Simulation summary

alpha-quartz SiO2 (P3221), Ge on Si's site next to interstitial O, charge +1, spin 1/2, about C1 symmetry, nucleus: O with 1 Si at 1.64 Å and 1 Ge at 1.70 Å, 2.63 Å from the atom with the most spin | r²SCAN on HSE06 geometries | quadrupole coupling eQVzz/h of ¹⁷O: -6.91 MHz | net spin on the atom (in its Voronoi cell): 0.034 electrons